First-principles data

crystal	case	theory	remark	charge state adopted at the electrode's Fermi energy [e]
F substituting for O in a TiN(001)/monoclinic HfO2(010)/TiN(001) stack carrying 3.7 extra O atoms per nm²	in m-HfO2, 7.4 Å from the outermost atomic plane of the electrode at interface 1, coordinated by 3 Hf, 9.4×10¹³ cm⁻²	r2SCAN meta-GGA	one site in one model; the charge is unsure	1